Task: estimate the PBE result for HfGeSi2N4O2 in #1.
Answer: volume 14.3 Å^3/atom

Task: estimate the optB88-vdW result for Sn8S3Se3Te2 in #6.
Answer: volume 30.5 Å^3/atom

Task: estimate the PBE result for InAlO3 in #8 (+2% biaxial strain parallel to (010)).
Answer: longest O bond length in the first coordination shell 2.142 Å and strain perpendicular to the (010) plane -0.860 %

Q: What does SevenNet-0 (machine-learned potential) give for Fe5Co4Pd in #123 (remark: doubtful: it relaxed to a cell whose proportions differ from the given one's by over 8%; without LO-TO splitting)?
A: The ω_max(Γ) is 253 1/cm.

Task: estimate the r2SCAN result for Pb8S2Se3Te3 in #25.
Answer: calculated Eg (direct) 0.802 eV

Task: estimate the PET-OMAD-S (machine-learned potential) result for Sc5InN6 in #10 (ε_[010] = +1%, uniaxial).
Answer: volume 11.4 Å^3/atom

Task: estimate the PBE result for Ti2VCN2 in C2/m (C2/m order).
Answer: formation energy per atom -1.31 eV atom⁻¹

Task: estimate the PET-OMat-S (machine-learned potential) result for Co3NiPt4 in Im-3m.
Answer: frequency of the lowest Γ-point optical mode (negative values denote imaginary frequencies) -107.6 1/cm